DFT results

Crystal & Case & Theory & Vanadium Bader net charge at a total defect charge of 0 [e] & Vanadium Bader net charge at a total defect charge of -1 [e] \\
\hline
luzonite-type Ga3AlAs4 & vanadium atom occupying an aluminum lattice site, ordered alloy & r2SCAN & 1.24 & 1.11 \\